crystal	symmetry	case	functional	computed lowest direct bandgap [eV]
K2HgSnSe4	I-42m, #121	(001)-oriented surface, 10.4 Å slab	HISS	0.862